crystal	system	functional	q<sub>Bader</sub> of the reacting Ti atom at the transition state [e]	q<sub>Bader</sub> of the reacting N atom at the transition state [e]	q<sub>Bader</sub> of the reacting C atom at the transition state [e]	q<sub>Bader</sub> of the reacting H atom at the transition state [e]
bare (100) face of TiN	reaction Ru(acac)2(CO)2 → C12H13O6Ru* + H* (by C-H scission, with the H going to the surface's N; Ru(acac)2(CO)2 = bis(acetylacetonato)dicarbonylruthenium), 1.78 nm² supercell	r2SCAN+rVV10	1.98	-1.71	-0.31	0.31